DFT results

a-InGaZnO4 (low density, 5.53 g/cc), O atom (bonded to 1 Ga and 2 Zn; 2.63 Å from the defect) at interstitial H (charge -1; as H on metal; nearest metals In at 1.9 Å, In at 2.0 Å, Zn at 2.2 Å, Ga at 3.2 Å and Zn at 3.3 Å); LAK on r2SCAN geometries (remark: such values missed their lab check; a learned potential made the glass; usually not the lowest form at this charge); C_Q(¹⁷O): 4.41 MHz